Computed values

r2SCAN meta-GGA gives the (110) surface of CdGeN2 in Pna21 (remark: may be polar) a surface energy of 1.67 J/m2. r2SCAN+rVV10 gives a (211) slab of tetragonal Ni4ZrAs2 in P4_2/mnm, #136 a surface energy of 1.82 J/m2. r2SCAN meta-GGA gives a (331) slab of Heusler Ga2RhLi a surface energy of 1.03 J/m2. r2SCAN meta-GGA predicts that a (11-2) slab of monoclinic Cu2LiAs2 in C2/m, #12 has a surface energy of 0.53 J/m2.